Calculated properties

| Formula | Space group | System | Method | Remark | Result |
|---|---|---|---|---|---|
| θ-TaN(0001), with a full layer of NH in the places of the next N | - | - | RPBE ΔSCF on r2SCAN+rVV10 geometries | its lab check passed, but had no case like this; an idealized termination; its calibration, in a metal, may not carry over | bulk Ta 4f7/2 BE (interior line, vs. E_F, calibrated to one measured peak) 23.37 eV |
| 180° domain wall on the (101̄0) plane in wurtzite ZnO | - | IDB* (zigzag) inversion domain wall, biaxial strain +4% normal to the polar axis | LDA on r2SCAN+rVV10 geometries | not checked against measurements | domain wall energy per unit area 137.1 mJ/m²; domain-wall migration barrier per unit area 130.0 mJ/m² |
| L12 ScRh₃ | - | orientation-averaged, single crystal, diffuse surface scattering (p = 0) | r2SCAN + a Boltzmann size-effect model | not checked against measurements; its bulk resistivity comes from a calculation that missed its lab check | electrical resistivity at T = 295 K for a square cross-section interconnect line with 5 nm width 29.5 micro-ohm cm; electrical resistivity at T = 295 K for a square cross-section interconnect line with 10 nm width 21.8 micro-ohm cm; electrical resistivity at T = 295 K for a square cross-section interconnect line with 20 nm width 17.8 micro-ohm cm; electrical resistivity at T = 295 K for a square cross-section interconnect line with 50 nm width 15.5 micro-ohm cm |
| amorphous Si₃N₄ (4.3 NH₂ and 4.3 NH per nm²) relative to amorphous SiO₂ (4.1 OH per nm²) | - | initial uptake of MoCl5 after the inhibitor bis(dimethylamino)dimethylsilane (100 Pa; a full layer wherever it stays), precursor supplied at 10 Pa | transition-state theory on rev-vdW-DF2//r2SCAN+rVV10 (no better than guessing on published processes) | this method missed its lab check on sticking probabilities; first steps on ideal surfaces, not a film's selectivity; one patch of a glass that a learned potential made; the slab has a lower form; this approach missed its lab check on selectivity | log10 of the ratio of the uptake rate on Si₃N₄ to that on SiO₂ at 250 °C 9.2 |
| platinum dialuminide (PtAl₂) | Fm3̄m | interstitial Cl diffusion | r2SCAN+rVV10 + harmonic transition-state theory on rescaled r2SCAN geometries and vibrations | not checked against measurements; a lower, broken-up form of the interstitial isn't counted; an unconverged hop may be higher; the barrier differs much at the rougher settings that chose the path; most of the impurity would be trapped at vacancies, so a measured diffusivity would be lower | base-10 logarithm of the diffusivity D (m²/s) at 100 °C -12.4; base-10 logarithm of the diffusivity D (m²/s) at 400 °C -10.4; base-10 logarithm of the diffusivity D (m²/s) at 800 °C -9.4; activation energy for diffusion from the Arrhenius slope at 400 °C 0.34 eV; log₁₀[D₀/(m² s⁻¹)] at 400 °C -7.9 |
| amorphous porous organosilicate (SiCOH) with a 2:3 molar ratio of methyl groups to silicon (Si₂₇C₁₈O₄₅H₅₄ structural model) | - | reaction Si-CH3 + HCl → Si-Cl + CH4 of one molecule with one Si-CH3 bond, at one 1.84 Å bond picked for a low transition state, with the attacked Si bonded to O at 1.61, O at 1.63, O at 1.63 and C at 1.84 Å, and the leaving C to 3 H and 1 Si at angles of 111°, 111° and 112° to the bond, in the product | r2SCAN+rVV10 | the glass is a bond-switching model | interatomic distance from the attacked Si center to the Cl of the reacting molecule 2.04 Å |
| bare Rh(111) | - | C atom (in C2H5S; bonded to 2 H, C and S) of reacted EtSH (split into C2H5S (on Rh) and H (on Rh)), coverage 1.01 per nm² | r2SCAN ΔSCF on r2SCAN+rVV10 geometries | its lab check passed, but had no case like this; other products may be lower | Fermi-referenced C 1s XPS binding energy calibrated to a single measured peak 284.91 eV |
| titanium disilicide (TiSi₂) | Cmcm | stoichiometric compound | r2SCAN + transition-state theory with r2SCAN vibrations | this method missed its lab check on diffusion in compounds; leaves out a mechanism that could be faster; a lower path may exist | diffusion activation energy Q of Si in the c direction at 300 °C (net atomic transport, not tracer) 1.18 eV; lg D of Si parallel to c at 100 °C, mass-transport diffusivity rather than tracer diffusivity, D in cm² s⁻¹ -18.4; lg D of Si parallel to c at 300 °C, mass-transport diffusivity rather than tracer diffusivity, D in cm² s⁻¹ -12.9; lg D of Si parallel to c at 400 °C, mass-transport diffusivity rather than tracer diffusivity, D in cm² s⁻¹ -11.3; D_0,c(Si), net-transport diffusivity, not tracer 0.003 cm²/s; activation volume ΔV* of the net-transport diffusion coefficient of Si along c (not the tracer coefficient) 0.81 atomic volumes |
| BuSH adsorbed on amorphous SiO2 with 2.1 OSiMe3 and 2.1 OH per nm² | - | coverage 0.69 per nm², intact | RPBE-D3//r2SCAN+rVV10 | not checked against measurements; one small patch, and a learned potential made the glass; the surface is metastable, as it has a lower form | adsorption energy E_ads (negative = exothermic) -0.59 eV |
| Nb₃Be₂ | P4/mbm | J ⟂ [010] within the (101) surface plane, single crystal, Fuchs-Sondheimer-type diffuse surfaces with p = 0 | r2SCAN + a Boltzmann size-effect model | not checked against measurements; its bulk resistivity comes from a calculation that missed its lab check | 295 K resistivity of a 5 nm-thick film 55.2 micro-ohm cm; 295 K resistivity of a 10 nm-thick film 49.3 micro-ohm cm; 295 K resistivity of a 20 nm-thick film 46.6 micro-ohm cm |
| low-density amorphous InGaZnO₄ (4.75 g/cm³) | - | O atom (bonded to 2 In and 2 Zn; 3.79 Å from the defect) at an O vacancy (charge 0; the missing O was bonded to 2 In, 1 Ga and 1 Zn; nearest metals Zn at 1.8 Å, Ga at 1.9 Å, In at 2.6 Å, In at 2.6 Å and Ga at 3.3 Å) | LAK on r2SCAN geometries | such values missed their lab check; a learned potential made the glass | ¹⁷O quadrupolar coupling constant C_Q 2.37 MHz |
| SiHCl2 adsorbed on Si-terminated ZrSi2(021) (axes c < a < b) | - | - | rev-vdW-DF2 | - | q_ads (Bader) -0.42 e; adsorption-induced work function change at a coverage of one adsorbate per 0.92 nm² 0.08 eV; highest harmonic wavenumber of the adsorbate 1746 cm-1 |
| dihafnium silicide (Hf₂Si) | I4/mcm | - | GGA-PBEsol | not checked against measurements | (ρ₀λ)_a, constant mean free path 28.8 ×10⁻¹⁶ Ω m²; resistivity–mean free path product for transport along c, constant-λ approximation 11.0 ×10⁻¹⁶ Ω m²; ρλ averaged over directions at constant λ 18.7 ×10⁻¹⁶ Ω m² |
| 4H-silicon carbide | - | Si self-interstitial, 4H polytype, charge +3, spin 1/2, about C3v symmetry, nucleus: C with 5 Si at 1.83 to 2.06 Å, 1.83 Å from the atom with the most spin, mean of 3 alike | DD-PBE0 on HSE06 geometries | this charge is never the stable one | carbon-13 contact hyperfine coupling 15.5 MHz; dipolar part of the ¹³C hyperfine interaction, (A∥ − A_iso)/2 4.02 MHz; net unpaired spin inside the atomic Voronoi polyhedron 0.042 electrons |
| clean Ru(0001) | - | reaction Hf(OiPr)4 → C12H27HfO4* + H* (by C-H scission; Hf(OiPr)4 = tetraisopropoxohafnium) at a full inhibitor layer of butanethiol (bound by BuSH → C4H9S* + ½ H2; 5.7 per nm²), 1.57 nm² slab cell, gas phase at 10 Pa | transition-state theory on r2SCAN+rVV10 | not checked against measurements; from a constrained structure, not a true saddle; the inhibitors move aside, over an unknown barrier; with estimated vibrations | k_B T² d ln k/dT for the reaction from the adsorbed state at 250 °C 3.43 eV; log10 of the attempt frequency for reaction from the adsorbed state in s⁻¹ at 250 °C 11.4; base-10 logarithm of the unimolecular rate constant from the adsorbed state in s⁻¹ at 250 °C -21.6; log10 of the reaction probability at 250 °C -34.4 |
| N-doped SiGe (F-43m, 6.25% of Si sites substituted, 1.5×10²¹ cm⁻³) | - | periodically doped ordered alloy, neutral impurities, r2SCAN cell parameters from before doping, excluding SOC | HSE06 on r2SCAN geometries | not checked against measurements; its carriers are neither clearly free nor bound | ΔE_VBM (doped minus undoped, host cores aligned) -0.103 eV; retained spectral weight at the valence band maximum (VBM) 88 %; percentage contribution of nitrogen to the valence band maximum (VBM) 3.3 %; VBM exchange splitting ΔE_ex (minority − majority) 0.012 eV |
| 180° domain wall on the (101̄0) plane in wurtzite MgSe | - | zigzag domain wall with the IDB* atomic structure | r2SCAN+rVV10 | not checked against measurements; small changes of the gap are unreliable | calculated band gap E_g (of a single domain, on the supercell's k-mesh) 3.3 eV; calculated band gap E_g (with the walls, on the supercell's k-mesh) 3.3 eV; VBM shift relative to a single domain 0.06 eV; E_c − E_c(single domain) 0.01 eV |
| wurtzite-type AlN with boron substituted on 12.5% and yttrium on 12.5% of the cation sites | - | unstressed, one Al₃₆B₆Y₆N₄₈ SQS, +P to −P along the lowest unconstrained path located, 48 f.u. switched | r2SCAN+rVV10 | not checked against measurements | polarisation switching barrier 47.5 meV per formula unit |
| β-Ga₂O₃:Ta (C2/m) with [Ta] = 3.2×10²¹ cm⁻³ (8.33% of the Ga sites) | - | charge-neutral periodic doping, site bonded to 6 oxygen atoms, cell fixed to the undoped r2SCAN lattice, no spin-orbit interaction | LAK on r2SCAN geometries | not checked against measurements; dopant states pin the Fermi level, so the carrier count is an estimate | mean energy of the lowest majority-spin Ta d level in the conduction band (above the valence band edge) 3.75 eV; bottom of the lowest majority-spin Ta d level in the conduction band (above the valence band edge) 3.44 eV; top of the lowest majority-spin Ta d level in the conduction band (above the valence band edge) 3.93 eV; electron occupancy of the lowest spin-up (majority) Ta d level in the conduction band 100 %; share on Ta of the lowest majority-spin Ta d level in the conduction band 76 % |
| HfO₂, polar orthorhombic Pca21 structure, O sublattice 1.56% vacant with no charge compensation | - | (001) film at -2% biaxial strain, Hf32O63 cell, uniform polarization reversal through the tetragonal structure | LDA | not checked against measurements | polarisation switching barrier 77.2 meV per formula unit; energy offset of the reversed-polarization state from the starting state, without dopant migration 0.1 meV per formula unit; half of the polarisation reversal 2P_s along the c-axis 62.7 μC/cm² |
| the gas-phase reaction Ta(NMe2)2 → Ta(NMe2) + NMe2 | - | - | PBE0-D3(BJ) | not checked against measurements | BDE at 298 K 386.4 kJ/mol; molar reaction entropy Δ_rS_m at 298 K and 1 bar 184 J/(mol K) |
| gas-phase silylation reaction Ir(CH₂CHCH₂)(CO)₃ + SiH₄ → Ir(SiH₃)(CO)₃ + CH₃CHCH₂ | - | - | ωB97X-D3(BJ) | - | singlet TS entropy with respect to the isolated reactants (step 2 of 2, 298 K, 1 bar) -135.4 J/(mol K); ZPE correction to the TS enthalpy relative to the isolated reactants (singlet surface, step 2 of 2) 3.2 kJ/mol |
| MoO2(acac)2 adsorbed on Mo(110) precovered with 9.1 H per nm² | - | 1.75 nm² cell, acac: acetylacetonate | r2SCAN+rVV10//rev-vdW-DF2 | the same calculation in rev-vdW-DF2 missed its lab check on clean surfaces; an adsorbed state may be short-lived | adsorption energy penalty vs. the clean surface (positive = weaker binding) 0.43 eV |
| titanium monosilicide (TiSi) | Pnma | interstitial N diffusion, N at the maximum of the energy profile for [010] diffusion, with 1 Si and 2 Ti as neighbors | r²SCAN | - | vibrational quantum of N for the lower of two modes orthogonal to the reaction coordinate (rigid host) 56 meV; higher N vibrational frequency ħω normal to the jump path in a rigid host lattice 108 meV |